First-principles data

* Co_Mo at the (112)[1-10] STGB in C11b MoSi2, number of solute atoms per unit GB area = 1.22 nm⁻²: PBEsol (remark: not checked against measurements) segregation energy from the same sort of site in bulk MoSi2 (negative if bound) (most stable site) -0.70 eV